r²SCAN+U run on K2SrNi(NO2)6 (Fm-3) finished: bulk over shear modulus = 2.03, longitudinal sound speed = 4.67 km/s, transverse sound speed = 2.55 km/s, mean sound speed = 2.84 km/s, Debye temperature = 359 K, minimum lattice thermal conductivity = 0.98 W/(m K)
r²SCAN+U run on MgFeV(P2O7)2 (P1) finished: bulk over shear modulus = 1.51, longitudinal sound speed = 6.21 km/s, transverse sound speed = 3.68 km/s, mean sound speed = 4.08 km/s, Debye temperature = 527 K, minimum lattice thermal conductivity = 1.4 W/(m K)
DFT-r2SCAN run on LaGaSi (Pmma) (remark: metallic, and in good metals electrons carry most of the heat) finished: bulk over shear modulus = 1.42, longitudinal sound speed = 5.18 km/s, transverse sound speed = 3.12 km/s, mean sound speed = 3.45 km/s, Debye temperature = 364 K, minimum lattice thermal conductivity = 0.80 W/(m K)
DFT-r2SCAN run on TiRh5In4 (P4/mmm) (remark: metallic, and in good metals electrons carry most of the heat) finished: bulk over shear modulus = 3.39, longitudinal sound speed = 4.83 km/s, transverse sound speed = 2.22 km/s, mean sound speed = 2.50 km/s, Debye temperature = 295 K, minimum lattice thermal conductivity = 0.81 W/(m K)